Calculated properties

When Pt at the bcc Mo Σ19 (116)[1-10] symmetric tilt boundary (on the most open Mo site of the GB, 1 solute/0.61 nm²) is calculated with r2SCAN (remark: this method missed its lab check), the segregation energy from a substitutional site in bulk Mo (negative if bound) is -0.94 eV.